Computed values

ordered As2Se1.5Te1.5 (No. 8) by M08-SO => theoretical direct band gap 2.372 eV
As2B3Sb (No. 119), at 5 GPa by GLLB-SC => theoretical direct band gap 1.235 eV
AuBa2In3 (No. 8) by DFT-r2SCAN => lowest optical phonon frequency at Γ (imaginary shown as negative) 31.37 cm^-1
NaSbO2 (C2/c) by DFT-HSE06 => formation energy per atom -1.5 eV/atom
NbSSe3W (No. 156) by GFN1-xTB (tight binding) (remark: doubtful: it relaxed to a cell whose proportions differ from the given one's by over 8%; without LO-TO splitting) => maximum zone-center phonon frequency (no LO-TO splitting) 329 cm^-1
MgPPt5 (No. 123) by r²SCAN+SOC => V/N 15 Å³/atom
Pd3Pt3Ta4 (No. 65) by DFT-HSE06 => theoretical band gap 0.0 eV
AuBiRb2 (No. 63), on the lattice of Rb2AgBi by DFT-HSE06 => lowest optical phonon frequency at Γ (imaginary shown as negative) 24.03 cm^-1
KMgO4V (No. 63) by DFT-r2SCAN => CBM effective mass 4.94 m_0
As2CaLaPd2 (No. 12) by DFT-PBEsol => near-Fermi-level density of states (DOS, window half-width ≈ 0.4 eV) 0.387 states/eV per atom, highest Γ-point phonon frequency of the simulation cell 238.0 cm^-1
InPdY (No. 189) by DFT-PBEsol => V/N 21 Å³/atom
GaGeP (No. 156), +3% shear strain between [0001] and [11-20] by DFT-HSE06 (remark: without LO-TO splitting) => maximum zone-center phonon frequency (no LO-TO splitting) 384 cm^-1